First-principles data

An In atom (bonded to 5 O; 3.37 Å from the defect) at interstitial H (charge -1; as a hydroxyl; nearest metals Zn at 2.4 Å, In at 2.6 Å, In at 3.0 Å, Ga at 3.2 Å and Ga at 3.2 Å) in amorphous InGaZnO4 of low density (5.24 g/cm³) was studied in DFT-r2SCAN (remark: such values missed their lab check, which had only other elements; a learned potential made the glass; metals trap two of the electrons, and in HSE06 such forms are almost never as stable as charge +1; includes a lasting rearrangement of the glass), where its ¹¹⁵In NMR quadrupolar coupling parameter C_Q equals 238 MHz and its electric field gradient asymmetry parameter equals 0.62.